DFT results

We ran rSCAN on C14 Mn₂Ti (+3% uniaxial strain along [1-100], other dimensions held) and found that its computed E_gap is 0.00 eV.